Compound & System & Theory & Shortest H-Mo bond length between adsorbate and surface [Å] \\
\hline
atomic H adsorbed on bare Mo(110) & coverage 0.89 per nm² & rev-vdW-DF2 & 1.94 \\